Within LAK on r2SCAN geometries, an O atom (bonded to 1 In and 2 Ga at 1.82 to 2.17 Å) in amorphous In-Ga oxide (In:Ga = 1:2) (defect-free, quenched sample 8) (remark: such values missed their lab check; a learned potential made the glass) is found to have an electric quadrupole coupling constant C_Q of the O-17 nucleus of 5.77 MHz. An O atom (bonded to 4 Zn at 1.92 to 2.01 Å) in non-crystalline In-Zn oxide of metal composition In:Zn = 1:5 (undefected host, quenched structure no. 5) was studied in r2SCAN with semicore states (remark: such values missed their lab check; a learned potential made the glass), where its electric quadrupole coupling constant C_Q of the O-17 nucleus equals 1.94 MHz. An O atom (bonded to 1 In and 2 Ga; 2.42 Å from the defect) at interstitial H (charge -1; as H on metal; nearest metals Zn at 1.7 Å, Ga at 2.0 Å, In at 2.2 Å, In at 2.3 Å and Zn at 2.9 Å) in a-In–Ga–Zn–O with cation ratio In:Ga:Zn = 2:3:1 was studied in DFT (r2SCAN) (remark: such values missed their lab check; a learned potential made the glass; usually not the lowest form at this charge), where its electric quadrupole coupling constant C_Q of the O-17 nucleus equals 4.60 MHz and its EFG tensor asymmetry equals 0.22. An O atom (bonded to 1 In, 1 Ga and 1 Zn; to 2 In, 1 Ga and 1 Zn without the defect; 3.02 Å from the defect) at an O vacancy with one H 4.6 Å away (charge +1; as H on metal; the missing O was bonded to 1 In and 3 Zn; the metals nearest to the vacant site are Zn at 1.9 Å, Zn at 2.3 Å, In at 2.6 Å, Zn at 2.9 Å and Ga at 3.2 Å) in amorphous InGaZnO$_4$ quenched at 270 K/ps was studied in LAK on r2SCAN geometries (remark: such values missed their lab check; a learned potential made the glass; includes a lasting rearrangement of the glass), where its electric quadrupole coupling constant C_Q of the O-17 nucleus equals 2.71 MHz.